DFT results

LaYBiTe (R3m)
functional: PBEsol
electronic density of states near the Fermi level (within about 0.2 eV): 0.447 states/eV per atom
⟨vF⟩: 5.884 10⁵ m/s

TaCu5, (101) film, about 10 Å thick ({301} on the underlying tetragonal axes), with Ag for the outermost Cu
functional: PBEsol
electronic density of states near the Fermi level (within about 0.2 eV): 0.446 states/eV per atom

Sc₂NiAs (010) (Amm2, No. 38), 3.7 Å thick layer
functional: HSE06
electronic density of states near the Fermi level (within about 0.2 eV): 0.711 states/eV per atom

WPt₃ (Pmmn, No. 59)
functional: HSE06
electronic density of states near the Fermi level (within about 0.2 eV): 0.476 states/eV per atom

HfTiFeIr (F4̄3m, No. 216)
functional: MS-PBEl
electronic density of states near the Fermi level (within about 0.2 eV): 0.482 states/eV per atom
⟨vF⟩: 3.996 10⁵ m/s
spin polarization near the Fermi level: 48.55 %
largest single-site spin moment (m_max): 1.580 Bohr magnetons

Y₅NiAu₄ (101) (P4/mmm, No. 123), 13.8 Å thick layer
functional: AM05
electronic density of states near the Fermi level (within about 0.2 eV): 0.674 states/eV per atom

Mg3Ir2PtIn3 (P-62m), (10-10) surface, 6.6 Å film
functional: r²SCAN
remark: doubtful
electronic density of states near the Fermi level (within about 0.2 eV): 0.505 states/eV per atom

Ir₂CoPt (110) (P4mm, No. 99), 5.7 Å thick layer
functional: vdW-DF-C09
electronic density of states near the Fermi level (within about 0.2 eV): 1.444 states/eV per atom
spin polarization near the Fermi level: -15.31 %
largest single-site spin moment (m_max): 1.435 Bohr magnetons

PtNi₃ (101̄0) (R3̄m, No. 166), 6.0 Å thick layer
functional: r2SCAN+rVV10
electronic density of states near the Fermi level (within about 0.2 eV): 0.854 states/eV per atom
spin polarization near the Fermi level: -59.79 %
largest single-site spin moment (m_max): 1.090 Bohr magnetons

Sc₃RuAl₃Sn₂ (101̄0) (P6̄2m, No. 189), 6.0 Å thick layer
functional: vdW-DF-cx
electronic density of states near the Fermi level (within about 0.2 eV): 0.790 states/eV per atom

La5Au (P4/mmm), (110) surface, 5.3 Å film
functional: PBEsol
electronic density of states near the Fermi level (within about 0.2 eV): 1.741 states/eV per atom

UPt (Cmcm), (001) surface, 4.0 Å film
functional: PBEsol+SOC
electronic density of states near the Fermi level (within about 0.2 eV): 3.291 states/eV per atom
largest single-site spin moment (m_max): 1.616 Bohr magnetons
maximum absolute local orbital moment: 1.348 Bohr magnetons

V₉Mo (110) (C2/m, No. 12), 8.0 Å thick layer
functional: r2SCAN-L
electronic density of states near the Fermi level (within about 0.2 eV): 1.480 states/eV per atom

Pt₂Te (P6₃/mmc, No. 194)
functional: r2SCAN+SOC
electronic density of states near the Fermi level (within about 0.2 eV): 0.478 states/eV per atom

TiV₂N (P4/nmm, No. 129)
functional: r²SCAN
electronic density of states near the Fermi level (within about 0.2 eV): 0.741 states/eV per atom

YAg₂Al (110) (Fm3̄m, No. 225), 11.9 Å thick layer
functional: HISS
electronic density of states near the Fermi level (within about 0.2 eV): 0.394 states/eV per atom

V₂CuGa (001) (P2₁/m, No. 11), 8.3 Å thick layer
functional: vdW-DF3-opt1
electronic density of states near the Fermi level (within about 0.2 eV): 0.810 states/eV per atom

LaAuIn, (001) film, about 12 Å thick (on the ordered crystal's own axes), with Ca for the outermost La
functional: HSE06
electronic density of states near the Fermi level (within about 0.2 eV): 0.574 states/eV per atom

Sc₂RuIr, (110) surface slab, about 9 Å thick, with platinum in place of the outermost iridium
functional: BEEF-vdW
electronic density of states near the Fermi level (within about 0.2 eV): 0.676 states/eV per atom

Sc₅ZrAu₄ (110) (P4/mmm, No. 123), 4.7 Å thick layer
functional: HISS
electronic density of states near the Fermi level (within about 0.2 eV): 0.695 states/eV per atom

Ca₃Pt₄Ga₂ (010) (C2/m, No. 12), 6.4 Å thick layer
functional: WC
remark: doubtful
electronic density of states near the Fermi level (within about 0.2 eV): 0.450 states/eV per atom

AuCu₅ (101̄0) (P6̄2m, No. 189), 15.6 Å thick layer
functional: HSEsol
remark: doubtful
electronic density of states near the Fermi level (within about 0.2 eV): 0.236 states/eV per atom

NiS₂ (100) (Pnnm, No. 58), 18.1 Å thick layer
functional: r2SCAN+rVV10
electronic density of states near the Fermi level (within about 0.2 eV): 0.711 states/eV per atom

AsP (P2/m)
functional: rVV10
electronic density of states near the Fermi level (within about 0.2 eV): 0.161 states/eV per atom